DFT results

AgCu2TaSe4 in P-42m, (001) surface, ending in half a plane of Ag over 2 Se / r2SCAN+rVV10 / outer atoms move out from slab middle (Ag) -0.20 Å
LaSeF (10-10) in P6<sub>3</sub>/mmc, terminated by F (out of LaF), with La (out of LaF) and 2 Se beneath / r²SCAN / outer atoms move out from slab middle (F) -0.09 Å
ZnInGaO4 in Cmcm, (010) surface, ending in 2 O over ZnGa / r²SCAN / outer atoms move out from slab middle (O) -0.03 Å
calcite-type ScBO<sub>3</sub> (01-12), terminated by a half layer of BO, with O beneath / r²SCAN / outer atoms move out from slab middle (B) -0.62 Å / outer atoms move out from slab middle (O) -0.25 Å